Simulation summary

| formula | symmetry | system | method | remark | result |
|---|---|---|---|---|---|
| tetragonal SnBeP2 | I-42d, No. 122 | - | r²SCAN+D3(BJ) | - | directionally averaged hole effective mass (harmonic mean) 0.244 mₑ; arithmetic mean of the Voigt and Reuss shear moduli 56.16 GPa; Hill Young's modulus E_H 137.0 GPa; elastic stiffness coefficient c11 135.9 GPa; elastic stiffness coefficient c12 55.74 GPa; elastic stiffness coefficient c13 53.72 GPa |
| SnSi3O8 | Immm | - | mBJ | - | directionally averaged hole effective mass (harmonic mean) 1.528 mₑ |
| orthorhombic Y4O4TeSe | Cmmm, No. 65 | - | TASK | - | directionally averaged hole effective mass (harmonic mean) 0.516 mₑ |
| trigonal AlInScN3 | P3m1, No. 156 | - | DFT (PBE) | doubtful | directionally averaged hole effective mass (harmonic mean) 0.693 mₑ |
| monoclinic Zn2Mg2SiGeO8 | Cm, No. 8 | - | DFT (r2SCAN) | doubtful | directionally averaged hole effective mass (harmonic mean) 1.584 mₑ |
| Ba2ZrHfO6 | P4/mmm | - | DFT (r2SCAN) | doubtful | directionally averaged hole effective mass (harmonic mean) 1.262 mₑ |
| La2ScInO6 | P21/c | - | DFT (PBEsol) | - | directionally averaged hole effective mass (harmonic mean) 1.154 mₑ; arithmetic mean of the Voigt and Reuss shear moduli 69.98 GPa; Hill Young's modulus E_H 183.4 GPa |
| rhombohedral GeBiSbTe4 | R3m, No. 160 | - | DFT (PBEsol) | - | directionally averaged hole effective mass (harmonic mean) 0.063 mₑ |
| tetragonal GaAlCdSe4 | I-4, No. 82 | - | DFT (LDA) | - | directionally averaged hole effective mass (harmonic mean) 0.287 mₑ; arithmetic mean of the Voigt and Reuss shear moduli 22.63 GPa; Hill Young's modulus E_H 57.55 GPa; elastic stiffness coefficient c11 61.55 GPa; elastic stiffness coefficient c12 27.97 GPa; elastic stiffness coefficient c13 34.99 GPa |
| triclinic Ga2InAl3As6 | P1, No. 1 | - | LAK | - | directionally averaged hole effective mass (harmonic mean) 0.226 mₑ |
| monoclinic Sn2HfS5Se | Cm, No. 8 | - | rev-vdW-DF2 | - | directionally averaged hole effective mass (harmonic mean) 0.426 mₑ |
| monoclinic CdCaI4 | P2/m, No. 10 | atomically thin sheet, 4 layers | PBE+D3 | doubtful | directionally averaged hole effective mass (harmonic mean) 2.256 mₑ |
| orthorhombic Al2SnO4 | Ama2, No. 40 | - | DFT (r2SCAN) | - | directionally averaged hole effective mass (harmonic mean) 1.723 mₑ |
| monoclinic Cd6ZnMgS3Se5 | Cm, No. 8 | - | DFT (LDA) | - | directionally averaged hole effective mass (harmonic mean) 0.296 mₑ; excess enthalpy over a mechanical mixture of Cm Mg2Cd6S3Se5 and Cm Zn2Cd6S3Se5 -2.669 meV atom⁻¹ |
| monoclinic Sn2Cd2AsP3 | C2, No. 5 | - | r²SCAN+D3(BJ) | - | directionally averaged hole effective mass (harmonic mean) 0.120 mₑ |
| monoclinic InAlSc3N5 | Cm, No. 8 | - | DFT (PBE) | - | directionally averaged hole effective mass (harmonic mean) 0.504 mₑ; excess enthalpy over a mechanical mixture of C2/m Sc3In2N5 and C2/m Sc3Al2N5 21.32 meV atom⁻¹ |
| monoclinic Ca2GeSn3O6 | Cm, No. 8 | - | DFT (PBEsol) | - | directionally averaged hole effective mass (harmonic mean) 2.321 mₑ; maximum zone-centre phonon frequency ω_max of the modelled cell 557.2 cm^-1 |
| rhombohedral Al2InYO6 | R3, No. 146 | - | DFT (PBEsol) | - | directionally averaged hole effective mass (harmonic mean) 1.561 mₑ |
| monoclinic ordered Si1.5Ge1.5N4 | C2, No. 5 | - | revTPSS | doubtful | directionally averaged hole effective mass (harmonic mean) 1.392 mₑ |
| trigonal GaLiCs2H6 | P-3m1, No. 164 | - | DFT (LDA) | - | directionally averaged hole effective mass (harmonic mean) 0.730 mₑ |
| rhombohedral InAlSc2O6 | R3, No. 146 | - | DFT (PBEsol) | - | directionally averaged hole effective mass (harmonic mean) 1.624 mₑ |
| Cs3RbLi2In2Cl12 | R3m | - | vdW-DF | - | directionally averaged hole effective mass (harmonic mean) 1.913 mₑ; excess enthalpy over a mechanical mixture of R-3m Cs2LiInCl6 and R-3m Rb2LiInCl6 1.010 meV atom⁻¹ |
| cubic Cd2HF3 | Pn-3m, No. 224 | - | DFT (PBE) | - | directionally averaged hole effective mass (harmonic mean) 0.829 mₑ |
| rhombohedral AlInO3 | R3c, No. 161 | - | revPBE+D3(BJ) | - | directionally averaged hole effective mass (harmonic mean) 2.838 mₑ |
| cubic PdRbCsCl6 | F-43m, No. 216 | - | DFT (LDA) | doubtful | directionally averaged hole effective mass (harmonic mean) 1.292 mₑ |
| Zr3S4Se2 | C2/m | - | r²SCAN+rVV10 | - | directionally averaged hole effective mass (harmonic mean) 0.578 mₑ |
| rhombohedral Bi2Te3 (dibismuth tritelluride) | R-3m, No. 166 | atomically thin sheet, 1 layer | DFT (LDA) | - | directionally averaged hole effective mass (harmonic mean) 0.507 mₑ |
| cubic ordered Cs0.75K0.25Cl | Pm-3m, No. 221 | - | rSCAN | doubtful | directionally averaged hole effective mass (harmonic mean) 1.959 mₑ |
| LaY2H6F3 | R-3m | - | revPBE | doubtful | directionally averaged hole effective mass (harmonic mean) 0.193 mₑ |
| monoclinic Li3PSeS3 | Cm, No. 8 | - | DFT (PBE) | doubtful | directionally averaged hole effective mass (harmonic mean) 1.449 mₑ |
| monoclinic Al3YPN3 | Cm, No. 8 | - | SCAN | - | directionally averaged hole effective mass (harmonic mean) 0.423 mₑ |
| monoclinic AlIn2PAs2 | Cm, No. 8 | - | LAK | doubtful: the result may owe much to the strain of another method's geometry | directionally averaged hole effective mass (harmonic mean) 0.238 mₑ |